* BaCa3Ge4O12 in Pm: PBEsol mean distance from the Ba site to its 10 nearest neighbours 2.681 Å
* BaRb2S4Zn2 in C2/m: PBEsol mean distance from the Ba site to its 10 nearest neighbours 3.305 Å